Computed values

Compound & Case & Theory & Remark & Log10 of an upper bound on the high-pressure rate constant in s⁻¹ (200 °C) & Log10 of an upper bound on the high-pressure rate constant in s⁻¹ (300 °C) & Log10 of an upper bound on the high-pressure rate constant in s⁻¹ (400 °C) \\
\hline
gas-phase reaction LaCl3(NH3) → LaCl3 + NH3 & - & a collision-limit estimate on ωB97M-V//PBE0-D3(BJ) & not checked against measurements & 4.3 & 6.6 & 8.2 \\
gas-phase reaction Hf(NMe2)3(acac) → Hf(NMe2)3 + acac & acac: acetylacetonato & a collision-limit estimate on ωB97M-V//PBE0-D3(BJ) & not checked against measurements & -37.8 & -27.5 & -20.3 \\
gas-phase reaction Sn(vinyl)4 → Sn(vinyl)3 + vinyl & - & a collision-limit estimate on PBE0-D3(BJ) & not checked against measurements & -14.7 & -8.8 & -4.7 \\
gas-phase reaction SeCl(NHtBu) → SeCl + NHtBu & - & a collision-limit estimate on PBE0-D3(BJ) & not checked against measurements & -8.7 & -3.9 & -0.5 \\
gas-phase reaction NiCl2(tmeda) → NiCl2 + tmeda & tmeda: tetramethylethylenediamine & a collision-limit estimate on ωB97M(2)//PBE0-D3(BJ) & not checked against measurements & -7.6 & -3.0 & 0.2 \\
gas-phase reaction B(NHMe)3 → B(NHMe)2 + NHMe & - & a collision-limit estimate on CCSD(T)//PBE0-D3(BJ) & not checked against measurements & -34.2 & -24.7 & -18.1 \\
the gas-phase reaction TaCl2(OiPr)3 → TaCl(OiPr)3 + Cl & - & a collision-limit estimate on r²SCAN-D4//PBE0-D3(BJ) & not checked against measurements & -31.3 & -22.8 & -16.8 \\
the gas-phase reaction Pt(MeCp)Me3 → Pt(MeCp)Me2 + Me & - & a collision-limit estimate on PBE0-D3(BJ) & not checked against measurements & -4.2 & -0.2 & 2.7 \\
gas-phase reaction Sb(iPr)3 → Sb(iPr)2 + iPr & - & a collision-limit estimate on CCSD(T)//PBE0-D3(BJ) & not checked against measurements & -4.4 & -0.1 & 2.9 \\
gas-phase reaction MoO2Cl2(PMe3) → MoO2Cl2 + PMe3 & - & a collision-limit estimate on ωB97M-V//PBE0-D3(BJ) & not checked against measurements & 7.9 & 9.7 & 11.0 \\
gas-phase reaction [InCl2I]2 → 2 InCl2I & - & a collision-limit estimate on ωB97M-V//PBE0-D3(BJ) & not checked against measurements & 5.5 & 7.9 & 9.6 \\
the gas-phase reaction Co(CO)2(NO)(NMe3) → Co(CO)(NO)(NMe3) + CO & - & a collision-limit estimate on ωB97M-V//PBE0-D3(BJ) & not checked against measurements; the functionals disagree widely; spin-contaminated & 7.2 & 9.2 & 10.6 \\
gas-phase reaction Ca(MeCp)2 → Ca(MeCp) + MeCp & - & a collision-limit estimate on ωB97M-V//PBE0-D3(BJ) & not checked against measurements & -22.8 & -15.3 & -10.0 \\
the gas-phase reaction BH2(NHtBu) → BH2 + NHtBu & - & a collision-limit estimate on ωB97M(2)//PBE0-D3(BJ) & not checked against measurements & -44.3 & -33.1 & -25.3 \\
gas-phase reaction [Ca(OtBu)2]2 → 2 Ca(OtBu)2 & - & a collision-limit estimate on r²SCAN-D4//PBE0-D3(BJ) & not checked against measurements & -7.0 & -1.9 & 1.6 \\
gas-phase reaction Nb(NEt2)5 → Nb(NEt2)4 + NEt2 & - & a collision-limit estimate on PBE0-D3(BJ) & not checked against measurements & 3.5 & 6.7 & 8.9 \\